compound & symmetry & method & result \\
\hline
Cu$_{2}$I$_{4}$Mg & No. 121 & MACE-MPA-0 (machine-learned potential) & polycrystalline shear modulus in the Voigt-Reuss-Hill approximation 7.92 GPa; VRH-averaged elastic modulus E 20.36 GPa; elastic modulus C$_{11}$ 21.80 GPa; elastic modulus C$_{12}$ 13.17 GPa; elastic modulus C$_{13}$ 12.15 GPa; elastic modulus C$_{33}$ 23.66 GPa \\
AsBiCa$_{2}$K$_{2}$ & No. 99 & SevenNet-0 (machine-learned potential) & polycrystalline shear modulus in the Voigt-Reuss-Hill approximation 7.20 GPa; VRH-averaged elastic modulus E 19.22 GPa; elastic modulus C$_{11}$ 29.35 GPa; elastic modulus C$_{12}$ 13.89 GPa; elastic modulus C$_{13}$ 14.78 GPa; elastic modulus C$_{33}$ 29.07 GPa \\
Cd$_{2}$P$_{3}$SbSn$_{2}$ & No. 5 & GGA-PBEsol & polycrystalline shear modulus in the Voigt-Reuss-Hill approximation 25.82 GPa; VRH-averaged elastic modulus E 67.35 GPa; Poisson's ratio (Voigt–Reuss–Hill average) 0.304; polycrystalline longitudinal elastic wave velocity v$_{l}$ 4.205 km/s; speed of sound (shear waves, polycrystal) 2.231 km/s; θ$_{D}$ from the mean sound velocity 247.2 K \\
B$_{2}$Co$_{2}$Ta & No. 139 & SevenNet-l3i5 (machine-learned potential) & polycrystalline shear modulus in the Voigt-Reuss-Hill approximation 106.8 GPa; VRH-averaged elastic modulus E 286.0 GPa; elastic modulus C$_{11}$ 404.3 GPa; elastic modulus C$_{12}$ 247.8 GPa; elastic modulus C$_{13}$ 229.7 GPa; elastic modulus C$_{33}$ 433.5 GPa \\
YLuV2O8 & I-4m2 & CHGNet 0.3.0 (machine-learned potential) & polycrystalline shear modulus in the Voigt-Reuss-Hill approximation 38.04 GPa; VRH-averaged elastic modulus E 103.4 GPa; elastic modulus C$_{11}$ 200.9 GPa; elastic modulus C$_{12}$ 66.37 GPa; elastic modulus C$_{13}$ 83.70 GPa; elastic modulus C$_{33}$ 236.8 GPa \\
Ba$_{2}$F$_{2}$S & No. 164 & vdW-DF-C09 & polycrystalline shear modulus in the Voigt-Reuss-Hill approximation 24.95 GPa; VRH-averaged elastic modulus E 65.22 GPa; elastic modulus C$_{11}$ 85.88 GPa; elastic modulus C$_{12}$ 38.68 GPa; elastic modulus C$_{13}$ 42.05 GPa \\
Ag$_{2}$Ni$_{5}$ & No. 139 & MACE-MPA-0 (machine-learned potential) & polycrystalline shear modulus in the Voigt-Reuss-Hill approximation 46.34 GPa; VRH-averaged elastic modulus E 126.0 GPa; elastic modulus C$_{11}$ 230.3 GPa; elastic modulus C$_{12}$ 88.80 GPa; elastic modulus C$_{13}$ 140.7 GPa; elastic modulus C$_{33}$ 154.9 GPa \\
Al$_{4}$As$_{4}$BiIn & No. 160 & PET-MAD-S 1.6+D3(BJ) (machine-learned potential) & polycrystalline shear modulus in the Voigt-Reuss-Hill approximation 32.03 GPa; VRH-averaged elastic modulus E 81.81 GPa; elastic modulus C$_{11}$ 106.8 GPa; elastic modulus C$_{12}$ 40.30 GPa; elastic modulus C$_{13}$ 33.12 GPa; elastic modulus C$_{33}$ 124.6 GPa \\
HfGeO4 & I41/amd & PET-OMat-S (machine-learned potential) & polycrystalline shear modulus in the Voigt-Reuss-Hill approximation 86.94 GPa; VRH-averaged elastic modulus E 228.0 GPa; elastic modulus C$_{11}$ 354.5 GPa; elastic modulus C$_{12}$ 78.47 GPa; elastic modulus C$_{13}$ 134.5 GPa; elastic modulus C$_{33}$ 429.5 GPa \\
Ru2PtAl3 & Cmmm & PET-OMat-S (machine-learned potential) & polycrystalline shear modulus in the Voigt-Reuss-Hill approximation 106.0 GPa; VRH-averaged elastic modulus E 269.1 GPa; Poisson's ratio (Voigt–Reuss–Hill average) 0.270; polycrystalline longitudinal elastic wave velocity v$_{l}$ 5.911 km/s; speed of sound (shear waves, polycrystal) 3.321 km/s; θ$_{D}$ from the mean sound velocity 459.0 K \\
BaF$_{5}$Lu & No. 123 & PET-MAD-S 1.6 (machine-learned potential) & polycrystalline shear modulus in the Voigt-Reuss-Hill approximation 50.80 GPa; VRH-averaged elastic modulus E 129.5 GPa; elastic modulus C$_{11}$ 181.9 GPa; elastic modulus C$_{12}$ 76.14 GPa; elastic modulus C$_{13}$ 56.35 GPa; elastic modulus C$_{33}$ 135.7 GPa \\
Ni$_{3}$W & No. 139 & MACE-MPA-0 (machine-learned potential) & polycrystalline shear modulus in the Voigt-Reuss-Hill approximation 108.4 GPa; VRH-averaged elastic modulus E 284.6 GPa; elastic modulus C$_{11}$ 339.6 GPa; elastic modulus C$_{12}$ 213.4 GPa; elastic modulus C$_{13}$ 195.7 GPa; elastic modulus C$_{33}$ 395.9 GPa \\
As$_{4}$In$_{7}$P$_{3}$ & No. 160 & GGA-PBEsol & polycrystalline shear modulus in the Voigt-Reuss-Hill approximation 28.54 GPa; VRH-averaged elastic modulus E 73.88 GPa; elastic modulus C$_{11}$ 104.0 GPa; elastic modulus C$_{12}$ 41.18 GPa; elastic modulus C$_{13}$ 34.32 GPa; elastic modulus C$_{33}$ 111.3 GPa \\
C$_{2}$Ta$_{2}$VW & No. 6 & PET-OMat-S (machine-learned potential) & polycrystalline shear modulus in the Voigt-Reuss-Hill approximation 128.2 GPa; VRH-averaged elastic modulus E 327.7 GPa; Poisson's ratio (Voigt–Reuss–Hill average) 0.278; polycrystalline longitudinal elastic wave velocity v$_{l}$ 5.592 km/s; speed of sound (shear waves, polycrystal) 3.101 km/s; θ$_{D}$ from the mean sound velocity 438.7 K \\
Lu$_{5}$O$_{12}$TlW & No. 1 & PET-OMAD-S (machine-learned potential) & polycrystalline shear modulus in the Voigt-Reuss-Hill approximation 49.39 GPa; VRH-averaged elastic modulus E 129.4 GPa; Poisson's ratio (Voigt–Reuss–Hill average) 0.311; polycrystalline longitudinal elastic wave velocity v$_{l}$ 4.285 km/s; speed of sound (shear waves, polycrystal) 2.246 km/s; θ$_{D}$ from the mean sound velocity 318.2 K \\
TiAu5 & P-62m & GGA-PBEsol & polycrystalline shear modulus in the Voigt-Reuss-Hill approximation 44.57 GPa; VRH-averaged elastic modulus E 123.3 GPa; elastic modulus C$_{11}$ 255.4 GPa; elastic modulus C$_{12}$ 160.4 GPa; elastic modulus C$_{13}$ 124.9 GPa; elastic modulus C$_{33}$ 248.8 GPa \\